First-principles data

* amorphous InGaZnO₄ quenched at 3 K/ps, O atom (bonded to 2 Ga and 1 Zn; 2.56 Å from the defect) at interstitial H (charge +1; as a hydroxyl; nearest metals Ga at 2.3 Å, Ga at 2.6 Å, In at 2.8 Å, Zn at 2.9 Å and In at 3.0 Å): LAK on r2SCAN geometries (remark: such values missed their lab check; a learned potential made the glass; includes a lasting rearrangement of the glass) C_Q(¹⁷O) 4.37 MHz
* amorphous Ga-Zn mixed oxide with a molar Ga-to-Zn ratio of 1:1, O atom (bonded to 1 Ga and 2 Zn; 2.54 Å from the defect) at interstitial H (charge -1; as H on metal; nearest metals Zn at 1.7 Å, Zn at 1.8 Å, Zn at 2.3 Å, Zn at 2.4 Å and Zn at 2.7 Å): HSE06 on r2SCAN geometries (remark: such values missed their lab check; a learned potential made the glass; usually not the lowest form at this charge; includes a lasting rearrangement of the glass) C_Q(¹⁷O) -4.72 MHz
* non-crystalline In–Ga–Zn oxide with [In]:[Ga]:[Zn] = 1:1:4, O atom (bonded to 1 In and 3 Zn; 2.81 Å from the defect) at interstitial H (charge +1; as a hydroxyl; nearest metals Zn at 2.4 Å, Zn at 2.4 Å, Zn at 2.4 Å, Zn at 2.6 Å and In at 2.7 Å): r²SCAN (remark: such values missed their lab check; a learned potential made the glass; includes a lasting rearrangement of the glass) C_Q(¹⁷O) 3.25 MHz, electric field gradient asymmetry parameter 0.53
* amorphous In-Ga mixed oxide with a molar In-to-Ga ratio of 2:1, O atom (bonded to 3 In and 1 Ga at 1.82 to 2.47 Å), melt-quench model no. 7, without defects: HSE06 on r2SCAN geometries (remark: such values missed their lab check; a learned potential made the glass) C_Q(¹⁷O) -3.49 MHz